{"formula": "orthorhombic In3BAs2Sb2", "sg": "Pmm2", "xc": "PET-MAD-S 1.6 (machine-learned potential)", "bulk modulus [GPa]": 57}
{"formula": "NaAgMnTe2", "sg": "Cm", "case": "at 1.5 GPa", "xc": "PBEsol+DMFT", "maximum long-time d-shell magnetic moment in the paramagnetic phase [Bohr magnetons]": 4.799, "maximum instantaneous local moment of a d shell [Bohr magnetons]": 4.820}
{"formula": "hexagonal intermetallic Mg12Zn2In3Ga", "sg": "P-6", "case": "ε_biax = +3% in the (10-10) plane, all other strains zero", "xc": "HSE06", "average DOS within approximately ±0.4 eV of the Fermi level [states/eV per atom]": 0.359, "E(ε) − E(0) [meV/atom]": 11.85, "mean in-plane normal stress in the tension-positive convention [GPa]": 2.620}
{"formula": "monoclinic Ni4SiGe3", "sg": "Pm", "xc": "PBEsol", "volume [Å³/atom]": 12.8}